First-principles data

Calculations on ordered Hf$_{0.5}$Ti$_{0.5}$Si$_{0.5}$Ge$_{0.5}$O$_{4}$ (Imm2) with PBEsol yield a density of 6.286 g/cm³, a mean distance to the nearest neighbour of 1.858 Å, a lattice constant a of 6.367 Å, a lattice constant b of 6.470 Å, a lattice constant c of 5.836 Å and a mean distance from the Ti site to its 6 nearest neighbours of 1.961 Å. With PET-MAD-S 1.6 (machine-learned potential), we obtain for CoNiSi$_{4}$ (R$\bar{3}$m) (-1.6% (0001) biaxial strain) an energy relative to the unstrained cell of 7.095 meV/atom and a mean in-plane stress, positive in tension of -5.778 GPa. With PET-OMat-S (machine-learned potential), we obtain for TiWAl$_{2}$ (I4/mmm) an elastic constant C11 of 152.4 GPa, an elastic constant C12 of 188.6 GPa, an elastic constant C13 of 117.6 GPa, an elastic constant C33 of 206.9 GPa and an elastic constant C44 of 102.0 GPa. Calculations on fcc Co (↑↓↑↓ spin stacking of (111) planes) with WC (remark: doubtful: it includes the strain energy of another functional's geometry) yield an energy relative to the ferromagnetic start of 178.1 meV per Co atom. Calculations on ordered CuMnP$_{0.25}$As$_{0.75}$ (Amm2) (-2% (001) biaxial strain) with PBEsol (remark: not the ground state; doubtful) yield a net moment of 0.8 μB per atom. With PBEsol, we obtain for PbHgZn$_{3}$S$_{5}$ (R3m) an energy of formation of -0.5 eV per atom. Calculations on TiSiC$_{2}$ (P3m1) with MACE-MPA-0 (machine-learned potential) yield an elastic constant C44 of 52.74 GPa, a Poisson's ratio (Hill average) of 0.313, a longitudinal speed of sound in a polycrystal of 8.776 km/s, a transverse speed of sound in a polycrystal of 4.578 km/s and an elastic Debye temperature of 667.9 K. With PBE, we obtain for LaLuAl$_{2}$O$_{6}$ (I$\bar{4}$2m) a hole mass (harmonic mean over directions) of 1.039 m_e. Calculations on Bi$_{2}$Te$_{2}$S (R$\bar{3}$m) with r2SCAN+rVV10 (remark: without LO-TO splitting) yield a top optical phonon of 202 cm⁻¹. With SevenNet-l3i5 (machine-learned potential), we obtain for InAuSb$_{2}$ (P$\bar{4}$m2) an energy of formation of 0.0 eV per atom. Calculations on Sc2AlGaSb4 (P3m1) with MACE-MPA-0 (machine-learned potential) yield a volume of 33 Å³ per atom. Calculations on MgZn$_{2}$O$_{3}$ (P$\bar{3}$m1) (+3% (0001) biaxial strain) with PBEsol yield a static permittivity of 24.